First-principles data

Q: What does RPBE ΔSCF on r2SCAN+rVV10 geometries give for a surface Ru atom (bonded to H, 6 Al and 4 Ru; level with the adsorbate-free surface's top heavy atom; one of 2 alike) beside reacted B2H6 (split into B2H4 (on Ru) and 2 × H (on Ru)) on pristine RuAl(110) (adsorbate coverage of 1.00 per nm²) (remark: its lab check passed, but had no case like this; other products may be lower)?
A: The Ru 3d5/2 core-level shift with respect to the substrate line is -0.08 eV.